{"formula": "Sc3Te4", "sg": "C2/m", "xc": "SCAN", "density of states within about 0.2 eV of the Fermi level [states/eV per atom]": 0.495}
{"formula": "ZnSiPBi", "sg": "Cc", "xc": "DFT-r2SCAN", "hole mass (harmonic mean over directions) [m_e]": 0.144, "shear modulus (Hill average) [GPa]": 39.20, "Young's modulus (Hill average) [GPa]": 98.05, "Poisson's ratio (Hill average)": 0.251, "longitudinal speed of sound in a polycrystal [km/s]": 4.509}
{"formula": "Hf2CoMg", "sg": "F-43m", "xc": "DFT-PBEsol", "density of states within about 0.2 eV of the Fermi level [states/eV per atom]": 1.063, "mean Fermi velocity [10⁵ m/s]": 1.757, "spin polarisation near the Fermi level [%]": 41.72, "largest spin moment on one atom [μB]": 0.518}
{"formula": "LuVNO", "sg": "P4/mmm", "xc": "DFT-r2SCAN", "volume [Å³/atom]": 11.7}
{"formula": "SrCa2PbTe4", "sg": "P2/m", "xc": "DFT-HSE06", "formation energy [eV/atom]": -1.51}
{"formula": "GeSc2Te4", "sg": "I-4m2", "xc": "rev-vdW-DF2", "energy relative to the R3m structure [meV/atom]": 46.80}
{"formula": "Mo2IrAg2Pt3", "sg": "Pmm2", "xc": "DFT-HSE06", "calculated band gap [eV]": 0.00}
{"formula": "Al2P4N3As3", "sg": "Amm2", "xc": "r2SCAN+D3(BJ)", "calculated band gap [eV]": 0.00}